Calculated properties

Crystal, System, Theory, Remark, Result
oxygen-vacancy–nitrogen complex near the interface of an amorphous Al2O3 film on amorphous InGa3Zn2O8, 0.7 Å from interface 1 on the amorphous Al2O3 side, HISS, one site in one model; includes a wider rearrangement of the stack; an unsure charge correction; the same calculation in HSE06 missed its lab check, transition level above valence band of amorphous InGa3Zn2O8 (+4/+1) 2.01 eV
In_Hf near the a-HfO2/a-InGa3Zn2O8 interface, "within a-HfO2, 1.4 Å beyond interface 2, first shell of 6 O", HISS, one site in one model; involves a charge at which the stack's own anions bond to each other; not converged with the cell's size; the same calculation in HSE06 missed its lab check, transition level above valence band of amorphous InGa3Zn2O8 (+1/-1) 1.71 eV